Simulation summary

transition-state theory on optB88-vdW//r2SCAN+rVV10 gives the reaction N-H* + Hf(NMe2)4 → N-Hf(NMe2)3* + HNMe2 (Hf(NMe2)4 = tetrakis(dimethylamido)hafnium) at a full inhibitor layer of octylphosphonic acid (bound by OctPO3H2 + NH2* → PC8H18O3* + NH3; 4.3 per nm²), less one molecule per cell, on amorphous Si3N4 with 4.3 NH2 and 4.3 NH per nm² (1.16 nm² cell, gas at 10 Pa) (remark: not checked against measurements; from a constrained structure, not a true saddle; its edge-sharing tetrahedra may be unusually reactive; one patch of a glass that a learned potential made; the final products' energy is unknown; the reference layer relaxed to a lower form; the slab has a lower form; with estimated vibrations) a log10 of the net rate per site in s⁻¹, ignoring competing reactions (150 °C) of -62.0, a log10 of the net rate per site in s⁻¹, ignoring competing reactions (250 °C) of -51.4 and a log10 of the net rate per site in s⁻¹, ignoring competing reactions (350 °C) of -44.2.